Calculated properties

Crystal  Case  Theory  Remark  Surface energy (mean of both faces) [J/m²]  Energy with respect to the bulk monoclinic (P21/c) phase [meV per cation]  Magnitude of the vacuum-level offset between the two faces [eV]
free-standing (010) slab of monoclinic (P21/c) Hf0.5Zr0.5O2 with 8 cation layers  Hf and Zr in alternate planes, bare  r²SCAN on r²SCAN+rVV10 geometries  not checked against measurements  1.49  307.9  0.03